Simulation summary

crystal  symmetry  system  method  N↑ − N↓ summed over all Mg atoms [electrons]  N↑ − N↓ summed over all Na atoms [electrons]  N↑ − N↓ summed over all O atoms [electrons]  N↑ − N↓ summed over all Si atoms [electrons]
α-quartz SiO2  P3221  Mg on Si's site next to interstitial Na, charge 0, spin 1/2, about C1 symmetry  DD-PBE0 on HSE06 geometries  -0.01  0.00  1.01  0.00